First-principles data

r²SCAN predicts that LiZnI5 (space group P2) has a density of 3.83 g/cm³ and a cohesive energy of 1.97 eV/atom.

r²SCAN gives hafnium tribromide (HfBr3) (space group P63/mcm) a width of the clear window above the lowest plasmon of 2.44 eV, a width of the hyperbolic range of photon energy of 1.81 eV, a chroma C* of 31, a lightness L* of 48, a redness a* of 26 and a yellowness b* of 16.